BeCdSn2As4 [I-42m]
functional: HSE
energy of formation: -0.22 eV/atom

tetragonal Sr4GeS5 [I4, no. 79]
functional: optB88-vdW
energy of formation: -2.15 eV/atom

hexagonal SnAuBa [P-6m2, no. 187]
functional: MS2
remark: doubtful: it includes the strain energy of another functional's geometry
energy of formation: -0.72 eV/atom

monoclinic BiYNa2Te3Se [Pm, no. 6]
functional: GGA-PBEsol
energy of formation: -0.99 eV/atom